Formula; System; Method; Result
monoclinic ZrO₂, space group P21/c, with Mg on 6.25% and W on 6.25% of cation sites; cell and ions relaxed to zero stress, single Zr₂₈Mg₂W₂O₆₄ SQS cell; r²SCAN+rVV10; "effective coordination number of Mg 5.6; mean bond length of Mg 2.117 Å; effective coordination number of Zr 6.6; mean bond length of Zr 2.136 Å; effective coordination number of W 6.4; mean bond length of W 1.971 Å"
polar o-HfO₂ with 6.25% of the cations replaced by Mg and 3.12% of the O sites left vacant as compensation; (111) thin film under -2% biaxial strain, one quasirandom Hf₃₀Mg₂O₆₂ supercell; r²SCAN+rVV10; "effective coordination number of Mg 5.4; mean bond length of Mg 2.071 Å; effective coordination number of Hf 6.6; mean bond length of Hf 2.112 Å; effective coordination number of O 3.4; mean bond length of O 2.109 Å"